| Formula | Space group | Method | Remark | Bulk over shear modulus | Longitudinal sound speed [km/s] | Transverse sound speed [km/s] | Mean sound speed [km/s] | Debye temperature [K] | Minimum lattice thermal conductivity [W/(m K)] |
|---|---|---|---|---|---|---|---|---|---|
| La2(C4O4)(SO4)2·4H2O | P2_1/c, No. 14 | r2SCAN+rVV10 | - | 2.59 | 4.76 | 2.40 | 2.69 | 365 | 1.1 |
| CaRu2Zn2C | P4/mmm, No. 123 | r²SCAN | metallic, and in good metals electrons carry most of the heat | 2.04 | 5.81 | 3.17 | 3.53 | 424 | 1.1 |
| Ca2Pd3P3 | Immm | r²SCAN | metallic, and in good metals electrons carry most of the heat | 2.25 | 5.49 | 2.90 | 3.24 | 370 | 0.92 |
| BaMnSi2S6 | C2/c, No. 15 | r²SCAN | - | 1.86 | 5.15 | 2.88 | 3.21 | 337 | 0.76 |
| PrSbO4 | P21/c | r²SCAN | - | 1.70 | 5.01 | 2.87 | 3.19 | 391 | 1.0 |
| FeGaV3Se8 | R3m, No. 160 | r²SCAN | metallic, and in good metals electrons carry most of the heat | 1.75 | 4.27 | 2.43 | 2.70 | 293 | 0.67 |
| Sr2CdUO6 | P2_1/c, No. 14 | r²SCAN | - | 2.64 | 5.06 | 2.54 | 2.85 | 344 | 0.93 |
| Zn3Al2 | P21/m | r²SCAN | metallic, and in good metals electrons carry most of the heat | 2.80 | 4.89 | 2.41 | 2.70 | 325 | 0.88 |
| C30H22N4O8 | P-1, No. 2 | r2SCAN+rVV10 | - | 2.45 | 4.88 | 2.51 | 2.81 | 398 | 1.2 |
| gillespite II (BaFeSi4O10) | - | r2SCAN+U | - | 1.73 | 5.44 | 3.10 | 3.45 | 424 | 1.1 |
| Y6MgZn5 | Immm, No. 71 | r²SCAN | metallic, and in good metals electrons carry most of the heat | 1.74 | 4.53 | 2.58 | 2.87 | 299 | 0.66 |
| FeHf8Te6 | Pmmn, No. 59 | r²SCAN | metallic, and in good metals electrons carry most of the heat | 1.64 | 3.46 | 2.00 | 2.22 | 226 | 0.49 |